DFT results

According to r2SCAN+U, W₂Fe₄O₉ in C2 has a heat of formation of -1.72 eV/atom.

According to r2SCAN+rVV10, BiGaInSb in R3m has a heat of formation of -0.07 eV/atom.

According to DFT (r2SCAN), ZnTa in P6₃/mmc has a heat of formation of -0.15 eV/atom.

According to DFT (r2SCAN), Cr₄Si₃ in P2 has a heat of formation of -0.18 eV/atom.

At the r2SCAN+U level, K2NiF4-type MnSr₂O₄ shows a heat of formation of -2.74 eV/atom.

At the optB86b-vdW level, Ba5Pb2Te4 in R-3m shows a heat of formation of -1.45 eV/atom.

According to DFT (r2SCAN), Zr₆Si in I4/mmm has a heat of formation of -0.13 eV/atom.

According to DFT (r2SCAN), Al₂HfNd in P3̄m1 has a heat of formation of -0.43 eV/atom.

At the r2SCAN+U level, CrSc₂ZnO₆ in P1 shows a heat of formation of -2.88 eV/atom.

According to DFT (r2SCAN), AlCo₄Fe₂Si in P4/mmm has a heat of formation of -0.42 eV/atom.

According to r2SCAN+rVV10, GaMgAt₅ in C2/m has a heat of formation of -0.53 eV/atom.

According to DFT (r2SCAN), GeMoO₄ in P2/c has a heat of formation of -1.81 eV/atom.

At the DFT (r2SCAN) level, La2BeO4 in I-42d shows a heat of formation of -3.34 eV/atom.

According to DFT (r2SCAN), Pt₄Ge in P4̄m2 has a heat of formation of -0.11 eV/atom.

At the DFT (r2SCAN) level, NbLi₃O₃ in Pm shows a heat of formation of -2.28 eV/atom.

According to DFT (r2SCAN), SbO₅As in C2/c has a heat of formation of -1.38 eV/atom.